Simulation summary

- BaMnMoO6 (space group P312): r2SCAN+U μ_Mn 2.63 Bohr magnetons, μ_Mo 0.06 Bohr magnetons
- ZrAl2Si (space group Cmcm): r²SCAN ρ × λ (worst axis) 33.8 ×10⁻¹⁶ Ω m²
- Y2Rh4Ga3Ge (space group P-4m2): r²SCAN energy width ΔE of the hyperbolic window 0.00 eV, mean imaginary part of the interband dielectric function from 800 to 2500 nm 39
- CrIr2Zn2 (space group I4/mmm): r²SCAN σ_abs/V for a small spherical nanoparticle in water at λ = 400–700 nm 8.1 μm²/μm³, σ_abs/V for a small spherical nanoparticle in water at λ = 700–1350 nm 2.4 μm²/μm³
- CaAg2F8 (space group P4/mcc): r²SCAN ΔE(VB1–VB2) 0.00 eV
- CsRb2YF6 (space group C2/m): r²SCAN Rb quadrupolar coupling magnitude 12.1 MHz, highest NQR transition frequency for Rb 6.79 MHz, electric field gradient (EFG) V_zz at yttrium nuclei -1.27 ×10²¹ V/m², η_Q(Y) 0.70
- Y6C2NSe3 (space group C2/m): r²SCAN mean atomic volume 20 Å³ per atom
- Li3Nb7O19 (space group P63/m): r²SCAN (remark: elastically unstable) C11 206 GPa, C12 277 GPa, C13 88.7 GPa, C33 339 GPa, C44 70.0 GPa
- Li2Cd3Br8 (space group C2/m): r2SCAN+rVV10 shifted to the HSE06 gap index of refraction at 589 nm along a principal axis tilted 31° from a 1.95, n_b(589 nm) 1.96, refractive index at 10° from [001] at a wavelength of 589 nm 1.97
- Y6TeS12 (space group R-3): r²SCAN electric field gradient (EFG) V_zz at yttrium nuclei -7.17 ×10²¹ V/m², η_Q(Y) 0.47, electric field gradient (EFG) V_zz at tellurium nuclei -2.52 ×10²¹ V/m², η_Q(Te) 0.00
- Li3Ni(AsO4)(CO3) (space group P21/m): r2SCAN+U shifted to the HSE06 gap n_b(589 nm) 1.65, index of refraction at 589 nm along a principal axis tilted 15° from a 1.72, refractive index at 10° from [001] at a wavelength of 589 nm 1.76
- Fr2H2Se (space group C2/c): r2SCAN with spin–orbit coupling band gap E_g including spin-orbit coupling (r2SCAN) 2.76 eV